formula & case & functional & remark & result \\
\hline
gaseous HfH & name: hafnium monohydride & ωB97M-V//ωB97X-D3(BJ) & - & AEA 0.22 eV \\
gaseous Mg(EtCp)(OH) & name: (ethylcyclopentadienyl)(hydroxo)magnesium & ωB97M-V//ωB97X-D3(BJ) & not checked against measurements; the ion is at best metastable & AEA -0.01 eV; anion VDE 0.57 eV \\
gaseous NiO & name: nickel monoxide & ωB97M-V//ωB97X-D3(BJ) & a ground state's spin is unsure & AEA 1.38 eV \\
gaseous AlMe(iPr-amd) & name: (N,N'-diisopropylacetamidinato)(methyl)aluminium & ωB97M-V//ωB97X-D3(BJ) & not checked against measurements & AEA 0.48 eV \\
gaseous B(CH2Ph)Cl2 & name: (benzyl)dichloroborane & CCSD(T)//ωB97X-D3(BJ) & not checked against measurements & AEA 0.32 eV; anion VDE 1.27 eV \\
gaseous S(NMe2)2 & name: bis(dimethylamido)sulfur & CCSD(T)//ωB97X-D3(BJ) & not checked against measurements; the ion is at best metastable & adiabatic EA (anion relaxes to weakly associated fragments) -0.41 eV; vertical photodetachment energy of the anion (loosely associated fragments) 2.07 eV \\
gaseous Hf(NMe2)3(NSi2H6) & name: tris(dimethylamido)(disilylamido)hafnium & ωB97M-V//ωB97X-D3(BJ) & not checked against measurements; the ion is at best metastable & AEA -0.32 eV; anion VDE 0.90 eV \\
gaseous NbCl4(py) & name: tetrachloro(pyridine)niobium & ωB97M-V//ωB97X-D3(BJ) & not checked against measurements & AEA 2.30 eV \\
gaseous Zr(OMe)4(SMe2) & name: (dimethyl sulfide)tetramethoxozirconium & PBE0-D3(BJ)//ωB97X-D3(BJ) & not checked against measurements; more diffuse functions might bind the anion more; the ion is at best metastable & AEA -0.50 eV; anion VDE 0.29 eV \\
gaseous Co(CO)2(NO)(NCMe) & name: (acetonitrile)dicarbonyl(nitrosyl)cobalt & B2GP-PLYP-D3(BJ)//ωB97X-D3(BJ) & not checked against measurements; the ion may have a lower form & adiabatic EA (anion relaxes to weakly associated fragments) 1.02 eV \\